Calculated properties

Crystal, Space group, Functional, DOS at EF [per eV per atom]
Sc4Co2RuSn, R-3m, DFT (r2SCAN), 0.26
hexagonal La-Rh-Cu compound LaRh4Cu, P-6m2, DFT (r2SCAN), 0.85
Ti6NiPt5, C2/m, DFT (r2SCAN), 0.64
orthorhombic hafnium niobium arsenide HfNbAs, Pnma, DFT (r2SCAN), 0.47
orthorhombic Ti-Cr-Ga compound Ti6CrGa5, Immm, DFT (r2SCAN), 0.53
Nb5Si2Sb, I4/mcm, DFT (r2SCAN), 0.49
Ca3IrZn, P21/c, DFT (r2SCAN), 0.65
orthorhombic Mg-Ru-Au compound Mg8RuAu2, Immm, DFT (r2SCAN), 0.34
rhombohedral Ca-Au-Sn compound Ca2Au15Sn2, R-3m, DFT (r2SCAN), 0.33
orthorhombic Nb-W compound NbW5, Cmmm, DFT (r2SCAN), 0.35
tetragonal strontium palladium platinum arsenide Sr2PdPt4As3, P-4m2, DFT (r2SCAN), 0.46
YSc2Cu4Si4, Immm, DFT (r2SCAN), 0.21